DFT results

Q: What does MACE-MPA-0 (machine-learned potential) give for Al3PtNb2 (P63/mmc)?
A: The elastic stiffness coefficient c44 is 75.24 GPa, the maximum zone-centre phonon frequency ω_max of the modelled cell is 428.4 cm⁻¹, the Poisson's ratio (Voigt–Reuss–Hill average) is 0.290, the polycrystalline longitudinal sound velocity is 5.929 km/s, the polycrystalline transverse sound velocity is 3.223 km/s and the θD from elastic constants is 425.6 K.

Q: What does AM05 give for gallium substituting for platinum in cubic AlPt3 (1 of 24 replaced)?
A: The D(E) averaged from about 0.4 eV below to about 0.4 eV above EF is 0.491 states/eV per atom.

Q: What does HSEsol give for the (100) surface of MgZn4Se4Te (Imm2) (8.2 Å film)?
A: The calculated bandgap energy is 2.54 eV.

Q: What does vdW-DF-cx give for a neutral Si vacancy (next to 8 Mo, 1 Ta and 1 V) in TaVMo8Si6 (C2) (32-atom cell, from the pure elements) (remark: doubtful: it includes the strain energy of another functional's geometry)?
A: The energy of formation is 3.48 eV.

Q: What does DFT (LDA) give for ordered Cd0.4Hg0.4Zn0.2S (100) (I-4m2) (d_slab = 6.1 Å)?
A: The electron affinity (EA) is 4.11 eV.

Task: estimate the DFT-HSE06 result for AgSb3 (10-10) (R-3m) (d_slab = 12.1 Å).
Answer: WF 4.28 eV

Task: estimate the DFT-PBEsol result for AlNiRuTi (Pmmm).
Answer: D(E) averaged from about 0.4 eV below to about 0.4 eV above EF 0.678 states/eV per atom

Task: estimate the DFT-HSE06 result for a neutral Ni-on-Pd antisite (next to 2 Ag, 2 Ni and 8 Pd) in Pd6NiAg (P4/mmm) (32-atom cell, from the pure elements) (remark: doubtful: it includes the strain energy of another functional's geometry).
Answer: energy of formation -0.99 eV

Q: What does r²SCAN+rVV10 give for PdCo2Fe3 (110) (P4/mmm) (d_slab = 7.7 Å)?
A: The D(E) averaged from about 0.2 eV below to about 0.2 eV above EF is 0.540 states/eV per atom, the spin polarisation near the Fermi level is -56.14 % and the largest on-site spin moment is 3.268 Bohr magnetons.

Task: estimate the optPBE-vdW result for a neutral Mg vacancy in MgRh2NiC (P4/mmm) (30-atom cell).
Answer: D(E) averaged from about 0.4 eV below to about 0.4 eV above EF 0.617 states/eV per atom

Task: estimate the OFR2 result for hexagonal dichromium nitride.
Answer: D(E) averaged from about 0.4 eV below to about 0.4 eV above EF 1.081 states/eV per atom

Task: estimate the DFT-PBEsol result for bismuth substituting for phosphorus in Ta3AsP2 (P-6m2) (1 of 8 replaced).
Answer: D(E) averaged from about 0.4 eV below to about 0.4 eV above EF 0.213 states/eV per atom

Q: What does DFT-PBEsol give for neutral antisite titanium on the palladium sublattice in InPd2Ti2Sb (Fdd2) (24-site supercell) (remark: doubtful: the moment doesn't fit the electron count, so bands are partly filled on this k-mesh)?
A: The net spin magnetic moment per cell is 4.138 Bohr magnetons and the largest on-site spin moment is 1.128 Bohr magnetons.

Q: What does DFT (LDA) give for niobium substituting for indium in D019 InTi3 (P63/mmc) (1 of 6 replaced) (remark: doubtful: it includes the strain energy of another functional's geometry)?
A: The substitutional energy is 1.36 eV.

Task: estimate the DFT-PBEsol result for In4CdP4Se (11-20) (R3m) (d_slab = 8.4 Å).
Answer: E_vac − E_VBM 5.30 eV

Task: estimate the SOGGA result for neutral interstitial iodine in PbScIO6 (P312) (relative to the pure elements, supercell of 27 atoms) (remark: doubtful: it includes the strain energy of another functional's geometry).
Answer: energy of formation 2.64 eV

Q: What does DFT-PBEsol give for HgBa2PSb (P21/m) (remark: without LO-TO splitting)?
A: The ω_max(Γ) is 306 cm⁻¹.

Task: estimate the PBEsol+DMFT result for Tl2CoGeO6 (R3).
Answer: maximum long-time d-shell magnetic moment in the paramagnetic phase 2.845 Bohr magnetons and maximum short-time (τ = 0) d-shell moment 2.875 Bohr magnetons

Q: What does r²SCAN+SOC give for GaNiHf (10-10) (P-62m) (d_slab = 17.6 Å)?
A: The WF is 4.07 eV.

Q: What does PBEsol+D3 give for the (100) surface of CuCd2InS4 (I-42m) (5.6 Å film)?
A: The calculated bandgap energy is 1.14 eV.

Q: What does revM11 give for Ba4Si2SeS7 (P1)?
A: The calculated bandgap energy is 8.56 eV.

Task: estimate the HSE06+D3 result for SnTiHfSe3S3 (Cm).
Answer: density 5.280 g/cm^3, mean nearest-neighbor separation 2.514 Å, unit-cell parameter a 13.92 Å, unit-cell parameter b 3.622 Å, length of lattice vector c 8.872 Å and angle β between the conventional lattice vectors a and c 107.5 deg

Task: estimate the PET-OMat-S+D3(BJ) (machine-learned potential) result for AuAlS2 (R-3m).
Answer: modulus of rigidity (Hill average) 20.75 GPa, Young's modulus (Voigt–Reuss–Hill average) 57.72 GPa, elastic stiffness coefficient c11 120.3 GPa, elastic stiffness coefficient c12 42.23 GPa, elastic stiffness coefficient c13 53.67 GPa and elastic stiffness coefficient c33 336.7 GPa

Task: estimate the DFT (LDA) result for a (101) film of Ta4FeRh (about 8 Å thick, with Ru for the outermost Fe).
Answer: D(E) averaged from about 0.2 eV below to about 0.2 eV above EF 1.152 states/eV per atom